Calculated properties

TASK run on rutile stannic oxide (space group P4₂/mnm) finished: calculated smallest direct gap = 2.759 eV; vs measured: band gap = 3.5 eV (approximate)
DFT (PBEsol) run on Mn2GeSe4 (space group I-42m), -2.4% uniaxial strain along [001], other dimensions held finished: calculated smallest direct gap = 1.158 eV
CAM-B3LYP run on TlCs₂Cl₃ (space group Immm) finished: calculated smallest direct gap = 8.023 eV
rVV10 run on ScPb2TaO6 (space group P4/mbm), -3% uniaxial strain along [100] finished: calculated smallest direct gap = 1.908 eV
HSE06 hybrid DFT run on Y₂LaO₄I (space group P4/mmm) finished: calculated smallest direct gap = 3.287 eV
HSE06 hybrid DFT run on Ca₂SnO₄ (dicalcium stannate) (space group Pbam), +1% biaxial strain in the (100) plane finished: calculated smallest direct gap = 4.478 eV, strain energy E_s = 1.980 meV per atom, average in-plane normal stress (+ tensile, − compressive) = 2.637 GPa; vs measured: unstrained Ca2SnO4 (Pbam): band gap = 5.05 eV
HSE12 run on Cd₄Mg₃Se₇ (space group R3m) finished: calculated smallest direct gap = 2.187 eV, hole conductivity effective mass (directional harmonic mean) = 0.441 mₑ
HSE06+D3(BJ) run on ordered Si₀.₇₅Ge₀.₂₅S₂ (space group I4̄2m) finished: calculated smallest direct gap = 2.637 eV